| Compound | Case | Theory | Remark | Bader charge of Zr (average) [e] |
|---|---|---|---|---|
| monoclinic (P21/c) ZrO2 with Si on 6.25% of the cation sites and Ti on 6.25% of the cation sites | stress-free, one quasi-random Zr28Si2Ti2O64 cell | r2SCAN+rVV10 | the monoclinic phase is strongly distorted | 2.69 |